Simulation summary

Ca2Pd6Sb3 (P-62m), (10-10) surface, 13.2 Å film by hybrid DFT (HSE06) (remark: doubtful: it includes the strain energy of another functional's geometry) -> surface energy 0.6 J/m²
O8U3 (Cmmm), (100)-oriented surface, d_slab = 10.4 Å by SevenNet-l3i5 (machine-learned potential) -> surface energy 0.5 J/m²
Mo2Ti (P-3m1), (0001)-oriented surface, d_slab = 8.3 Å by EAM (force field) -> surface energy 2.4 J/m²
SrTiO3 (R-3), (11-20) surface, 8.0 Å film by DFT (PBEsol) -> surface energy 0.6 J/m²
NbPt2Pd6 (C2/m), (001) surface, 5.9 Å film by hybrid DFT (HSE06) (remark: doubtful: it includes the strain energy of another functional's geometry) -> surface energy 1.5 J/m²
AsRuSe (P2_1/c), (001)-oriented surface, d_slab = 8.5 Å by DFT (r2SCAN) -> surface energy 0.9 J/m²
Mn2Fe2Co (R3m), (11-20) surface, 3.6 Å film by DFT (r2SCAN) (remark: doubtful) -> surface energy 0.8 J/m²
CoIrSc2 (Fm-3m), (110)-oriented surface, d_slab = 8.9 Å by HISS (remark: doubtful: it includes the strain energy of another functional's geometry) -> surface energy 1.9 J/m²
Tl2Cu2HfSe4 (C2/m), (010) surface, 7.7 Å film by PET-OMAD-S (machine-learned potential) -> surface energy 0.4 J/m²
BaPdNiGa (R3m), (11-20) surface, 6.4 Å film by MACE-MPA-0 (machine-learned potential) -> surface energy 0.8 J/m²
CuGe2P3 (Cc), (010)-oriented surface, d_slab = 5.7 Å by WC (remark: doubtful: it includes the strain energy of another functional's geometry) -> surface energy 0.9 J/m²
AsCoNb (Pnma), (010)-oriented surface, d_slab = 7.4 Å by DFT (r2SCAN) -> surface energy 2.1 J/m²
AsCeORu (P4/nmm), (101)-oriented surface, d_slab = 10.8 Å by PBEsol+SOC -> surface energy 1.6 J/m²
Br2HK (I4/mcm), (100)-oriented surface, d_slab = 7.3 Å by DFT (LDA) (remark: doubtful: it includes the strain energy of another functional's geometry) -> surface energy 0.2 J/m²
Al2LaSc (P4/mmm), (110)-oriented surface, d_slab = 12.5 Å by hybrid DFT (HSE06) (remark: doubtful: it includes the strain energy of another functional's geometry) -> surface energy 1.1 J/m²
wurtzite MnTe (P6_3mc), (11-20)-oriented surface, d_slab = 8.9 Å by optB86b-vdW (remark: not the ground state; doubtful: it includes the strain energy of another functional's geometry) -> surface energy 0.5 J/m²